DFT results

| Crystal | Case | Functional | Mean lateral stress σ_lat at the normal-stress peak, tension positive [GPa] |
|---|---|---|---|
| a perfect crystal of hcp Ru | pulled normal to (20-21) at 0 K with the lateral lattice held and no shear, in its smallest cell, which allows no slip | r²SCAN | 22.2 |